{"compound": "luzonite-type Ga3AlAs4", "system": "Cu-on-Ga substitution (Cu_Ga), ordered phase of the alloy", "method": "DD-RSH-CAM", "remark": "may be too deep; this method missed its lab check on levels", "emission width at 300 K (electron capture at charge -1) [eV]": 0.22}
{"compound": "polar orthorhombic (Pca21) HfO2 with La on 6.25% of the cation sites and V on 6.25% of the cation sites", "system": "stress-free, one quasi-random Hf28La2V2O64 cell", "method": "r²SCAN+rVV10", "effective coordination number of O": 3.1, "mean bond length of O [Å]": 2.099}
{"compound": "amorphous Ga-Zn oxide (Ga:Zn = 1:2)", "system": "O atom (bonded to 1 Ga and 3 Zn; 3.29 Å from the defect) at an O vacancy (charge +2; the missing O was bonded to 2 Ga and 2 Zn; nearest metals Zn at 2.1 Å, Ga at 2.2 Å, Ga at 2.5 Å, Zn at 2.6 Å and Zn at 3.1 Å)", "method": "LAK on r²SCAN geometries", "remark": "such values missed their lab check; a learned potential made the glass; includes a lasting rearrangement of the glass", "quadrupole coupling C_Q of ¹⁷O [MHz]": 2.98}
{"compound": "β-gallia", "system": "Ga self-interstitial complexed with a N-on-O substitution (Ga_i–N_O), charge +1, spin 1/2, on the O site with 3 Ga at a mean 1.87 Å, about Cs symmetry, nucleus: O with 3 Ga at 1.84 to 1.98 Å, 3.08 Å from the atom with the most spin, mean of 2 alike", "method": "PBEsol on HSE06 geometries", "remark": "this charge is never the stable one", "isotropic ¹⁷O hyperfine coupling a [MHz]": -72.9, "axial ¹⁷O hyperfine coupling b (A∥ = a + 2b) [MHz]": -9.85, "quadrupole coupling eQVzz/h of ¹⁷O [MHz]": 5.74, "net spin on the atom (in its Voronoi cell) [electrons]": 0.070}
{"compound": "MoS2 (molybdenum(IV) sulfide)", "system": "Mo recoil, 2H form, struck atom bound to 6 sulfur atoms, supercell of 150 atoms at 0 K on the r2SCAN+rVV10 lattice, initial momentum approx. 3° off [-1010] and 38° off the direction toward a bonded neighbour, its line passing 1.5 Å from the S site 1.9 Å further on", "method": "r²SCAN molecular dynamics", "remark": "not checked against measurements", "energy stored in the relaxed damage (after a recoil of 46.9 eV) [eV]": 8.80, "energy stored in the relaxed damage (after a recoil of 51.4 eV) [eV]": 11.62}
{"compound": "HfZrO4", "space_group": "Pc", "system": "N on O's site next to Ti on Hf's site, polar orthorhombic phase, Hf and Zr in alternate (001) planes, charge +3, at a 3-fold site of O, C1 symmetry", "method": "RPBE at r²SCAN's lattice", "mean distance from N to 2 O neighbours (for the defect's N) [Å]": 1.453}
{"compound": "otherwise H-covered Ge(001)-2×1", "system": "reaction B2H6(g) → BH3* + BH3(g) (dissociative adsorption; one BH3 stays on the Ge atom) at the two atoms of one dimer (bare Ge and bare P), 2.56 nm² cell", "method": "RPBE//r²SCAN+rVV10", "remark": "not checked against measurements", "adsorption energy before reaction (negative if bound) [eV]": 0.18, "reaction energy (from the separated reactants to the separated products) [eV]": 1.38, "reaction energy (from the separated reactants to the separated products, at the best site found) [eV]": 0.92}
{"compound": "one Sr atom on suspended single-layer 1H-MoS2 with two adjacent S2 double vacancies, each an empty column", "system": "at its adsorption site", "method": "r²SCAN+rVV10", "remark": "this method missed its lab check", "distance from the sheet's mid-plane [Å]": 2.81}